| Formula | Case | Method | Remark | ⁶⁷Zn C_Q [MHz] |
|---|---|---|---|---|
| a-InGaZnO₄ (low density, 5.24 g/cc) | Zn atom (bonded to 4 O; 3.81 Å from the defect) at an O vacancy (charge 0; the missing O was bonded to 1 In, 1 Ga and 1 Zn; nearest metals In at 1.4 Å, Ga at 1.4 Å, Zn at 2.6 Å, Zn at 3.4 Å and Zn at 3.5 Å) | HSE06 on r2SCAN geometries | such values missed their lab check; a learned potential made the glass | -25.8 |